Calculated properties

| crystal | space group | case | method | site spin magnetisation (Voronoi-cell integration) [electrons] | atomic s spin population ρs (PAW sphere) [electrons] | atomic p spin population ρp (PAW sphere) [electrons] | Nd↑ − Nd↓ in the atom's PAW sphere [electrons] |
|---|---|---|---|---|---|---|---|
| 4H-SiC | P63mc, No. 186 | beryllium on the silicon site paired with sulfur on the carbon site, 4H polytype, charge +1, spin 1/2, on the hexagonal site of Si and the quasi-cubic site of C, about C1 symmetry, nucleus: Si with 4 C at 1.87 to 1.90 Å, 1.87 Å from the atom with the most spin | DFT-HSE06 | 0.006 | -0.003 | -0.003 | 0.010 |